Calculated properties

According to HSE06@PBE, a Si<sub>2</sub>CN<sub>4</sub>(100) slab (space group No. 41) (13.8 Å film) has a calculated smallest direct gap of 5.175 eV.